Crystal	Space group	System	Theory	Remark	Result
quartz (SiO₂)	P3₂21	phosphorus-hydrogen pair (P_Si–Hᵢ), net spin 1 μB at charge +1 and 0 μB at charge 0, in a metastable form at charge +1	DD-r2SCAN	one charge is never the lowest (negative U)	E(+1/0) - E_VBM 4.40 eV; E_CBM - E(+1/0) 6.18 eV
baddeleyite-type HfO₂	-	magnesium-vacancy pair (Mg_Hf–V_O), on the O site with 3 Hf neighbours at a mean 2.08 Å, net spin 1 μB at charge -1 and 0 μB at charge -2, in a metastable form at charge -2	DD-r2SCAN	-	E(-1/-2) - E_VBM 5.62 eV; E_CBM - E(-1/-2) 0.96 eV
cubic BN	F-43m	B-site Cu, total magnetic moment 3 μB for q = +1 and 2 μB for q = 0	HISS	this method missed its lab check	E(+1/0) - E_VBM 0.92 eV; E_CBM - E(+1/0) 5.74 eV
an adatom of Hf on free-standing monolayer 1T-SnS2	-	-	dielectric-dependent range-separated hybrid r2SCAN	depends on the cell's size; at one charge the adatom has sunk in, nearly as a split interstitial; the same atoms are lower as another defect; a charge is only barely stable; such values missed their lab check	E(0/-1) - E_VBM 2.77 eV; E_CBM - E(0/-1) 0.81 eV; vacuum-referenced (0/-1) charge transition level -5.25 eV